Computed values

formula	space group	case	functional	remark	result
unfunctionalized (0001) face of hexagonal La₂O₃	-	O atom (in C2H3O2; bonded to C, and to 2 La of the surface; one of 2 alike) of reacted acetic acid (split into C2H3O2 (on La) and H (on O)), at a coverage of 0.83/nm²	PBEsol ΔSCF on r2SCAN+rVV10 geometries	its lab check passed, but had no case like this; the substrate's O line converged slowly; other products may be lower; a little less sure, as it converged slowly	ΔBE(O 1s) vs. the substrate peak 2.92 eV
CH₃C(C)O* → CH₃CO* + C* on Ni(111)	-	-	harmonic transition-state theory on optB88-vdW//rev-vdW-DF2	the same calculation in rev-vdW-DF2 missed its lab check on barriers	log10 of the forward rate constant in s⁻¹ at 200 °C 0.7; log10 of the forward rate constant in s⁻¹ at 300 °C 2.7; log10 of the forward rate constant in s⁻¹ at 400 °C 4.2; log10 of the reverse rate constant in s⁻¹ at 300 °C, per site at unit coverages 7.1
α-cristobalite SiO2(101) with 4.9 single silanols per nm²	-	Cl atom (in Cl2HSi; bonded to Si; one of 2 alike) of the adsorbed product of the step O-H* + SiHCl3 → O-SiHCl2* + HCl, coverage 0.61 per nm²	r2SCAN ΔSCF on r2SCAN+rVV10 geometries	its lab check passed, but had no case like this; the product may have lower forms	Cl 2p3/2 BE (vs. E_vac of the adsorbate-free surface, one-point calibration to experiment) 206.47 eV
In-Ga-Zn oxide (amorphous, 2:1:2 metal atomic ratio)	-	O atom (neighbours Ga at 1.87 Å (which has 4 O), Ga at 1.88 Å (4 O), Zn at 2.16 Å (5 O); 1.51 Å from the defect) at an O vacancy (charge +2; the missing O was bonded to 2 In, 1 Ga and 1 Zn; nearest metals Zn at 1.9 Å, Ga at 2.0 Å, In at 2.4 Å, In at 2.6 Å and Ga at 3.3 Å)	HSE06 ΔSCF on r2SCAN geometries	not checked against measurements; a learned potential made the glass; without the cell's charged background, about 0.2 eV higher per unit of positive charge	O 1s XPS binding energy shift vs. the mean over O atoms in the defect-free film 0.70 eV
silicon	Fd3̄m, no. 227	periodically ordered alloy containing 1 Ge_Si per 8 Si lattice sites, P4̄3m Si₇Ge cell, zero net charge, (111)[112̄] shear deformation with all other strains free to relax	r²SCAN	-	ε⊥ (normal to the slip plane) at shear strain γ = 21% 0.1 %; ε⊥ (normal to the slip plane) at shear strain γ = 24.5% 0.0 %; ε⊥ (normal to the slip plane) at shear strain γ = 28% -0.2 %; ε⊥ (normal to the slip plane) at shear strain γ = 31.5% -0.5 %; ε⊥ (normal to the slip plane) at shear strain γ = 35% -1.0 %; ε⊥ (normal to the slip plane) at shear strain γ = 38.5% -1.4 %
gas-phase dissociative electron attachment e⁻ + MoCp(CO)3 → Mo(CO)3⁻ + Cp	-	-	PBE0-D3(BJ)//ωB97X-D3(BJ)	not checked against measurements	thermodynamic energy threshold E_thr at 0 K 2.54 eV
GeH₄ on θ = 0.25 ML O (fcc hollows, 2×2) on Ir(111)	-	coverage 0.98 per nm², reacted: split into GeH2 (on Ir) and 2 × H (on Ir), 2 Ge-H bonds opened	vdW-DF2	not checked against measurements; other products may be lower	reactive adsorption energy relative to the gas-phase molecule (negative = exothermic) -1.39 eV
SiC (polytype 4H, P63mc) with 3.8×10²⁰ cm⁻³ of P impurities at 0.781% occupancy of the C sublattice	-	neutral impurity under periodic boundary conditions, cubic-like (k) site surrounded by 4 Si, site-symmetry group 3m, cell held at the undoped r2SCAN lattice, without spin-orbit coupling	TASK on r2SCAN geometries	not checked against measurements; another form is close in energy, and other methods may prefer it	Fermi level relative to the conduction band minimum 0.232 eV